Computed values

Q: What does GGA-PBE give for ordered SrTi$_{0.5}$Zr$_{0.5}$Se$_3$ [P4/mmm] (remark: doubtful: it includes the strain energy of another functional's geometry)?
A: The enthalpy of formation is -1.32 eV/atom.

Q: What does GGA-PBE give for ordered Ge$_{0.1}$Si$_{0.9}$ [Imm2] (remark: doubtful: it includes the strain energy of another functional's geometry)?
A: The enthalpy of formation is 0.01 eV/atom.

Task: estimate the GGA-PBE result for ZrSiGeO$_6$ [P2].
Answer: enthalpy of formation -2.54 eV/atom

Task: estimate the rSCAN result for Ba$_3$IrMn$_2$O$_9$ [R3m] (remark: doubtful: it includes the strain energy of another functional's geometry).
Answer: enthalpy of formation -2.34 eV/atom

Task: estimate the PET-OMAD-S (machine-learned potential) result for zinc-blende WN.
Answer: enthalpy of formation 0.06 eV/atom
Experiment gives WN (δ, WC-type, P-6m2) a formation enthalpy of -24.5 kJ/mol, or -0.127 eV/atom (298 K).

Task: estimate the optB88-vdW result for Ge2SSe [P4/mmm].
Answer: enthalpy of formation -0.35 eV/atom

Task: estimate the SevenNet-l3i5 (machine-learned potential) result for PtIr$_3$SiGe$_3$ [Pm].
Answer: enthalpy of formation -0.45 eV/atom

Q: What does PET-OMat-S (machine-learned potential) give for LaSbN$_2$Br$_2$ [Pmm2] (remark: doubtful: it includes the strain energy of another functional's geometry)?
A: The enthalpy of formation is -0.60 eV/atom.

Q: What does GGA-PBEsol give for Ru$_2$FeSi [Fm$\bar{3}$m]?
A: The enthalpy of formation is -0.36 eV/atom.

Task: estimate the GGA-PBE result for Ba2BiNbO6 [Amm2].
Answer: enthalpy of formation -2.39 eV/atom

Q: What does DFT-LDA give for NbTiSi$_2$ [Cmmm]?
A: The enthalpy of formation is -0.50 eV/atom.

Task: estimate the SevenNet-0 (machine-learned potential) result for Hf2Mo2Se5Te3 [P3m1] (remark: doubtful: it includes the strain energy of another functional's geometry).
Answer: enthalpy of formation -0.75 eV/atom